(010) Ba₃Al₂Si₂ surface (space group No. 71), 5.1 Å thick by PET-OMAD-S (machine-learned potential) => surface energy 0.49 J/m2
rock-salt ZnO (space group Fm-3m), neutral H interstitial, 32-atom cell, Zn-rich by PET-OMat-S+D3(BJ) (machine-learned potential) => formation energy 1.70 eV
CdIn₂O₄ (space group No. 141), P on the O site (P_O), 1/16 substitution by SevenNet-l3i5 (machine-learned potential) => substitution energy 3.89 eV
(112̄0) Al₂NP surface (space group No. 166), 4.7 Å thick by LDA => calculated band gap 0.00 eV
Ti₂CuAl (space group No. 65) by PBEsol => density of states within about 0.4 eV of the Fermi level 0.969 states/eV per atom, shear modulus (Hill average) 53.65 GPa, Young's modulus (Hill average) 141.5 GPa, Poisson's ratio (Hill average) 0.318
PdTe2 (space group Pa-3) by r2SCAN+rVV10 => calculated band gap 0.00 eV [experiment: PdTe2 (C6, P-3m1): band gap 0 eV (a metal, no gap)]
ScInGaN3 (space group Imm2), neutral N interstitial, under -2.4% of biaxial strain in the (001) plane ({001} on the underlying tetragonal axes), 30-atom cell by TPSS => net spin moment of the cell 1 μB, largest spin moment on one atom 0.245 μB
ordered In₀.₁Ga₀.₅Al₀.₄Sb (space group No. 6) by PBEsol (remark: doubtful: the gap is so narrow that the bands may be inverted) => hole mass (harmonic mean over directions) 0.059 m_e
1T-HfS₂ (space group No. 164), two-dimensional (2D) nanosheet, number of layers: 3 by vdW-DF-cx => ionization potential 6.25 eV
ZrNbN₂ (space group No. 187) by PBEsol => lattice constant a 3.042 Å, lattice constant c 5.517 Å
(100) SrCu₂Sb₂ surface (space group No. 129), 4.5 Å thick by r2SCAN => work function 3.92 eV
Li₅Al₄ (space group No. 164) by PBE => lattice constant a 4.452 Å, lattice constant c 8.405 Å, density 1.641 g/cm³, mean distance to the nearest neighbour 2.726 Å, shortest distance between two atoms 2.718 Å